Calculated properties

HoCoGa$_{3}$Ge (holmium cobalt gallium germanide) (I4/mmm); r²SCAN+rVV10 (remark: with most of the surface rearranged); mean surface energy of the equilibrium shape 1.12 J/m²; elongation of the equilibrium shape 1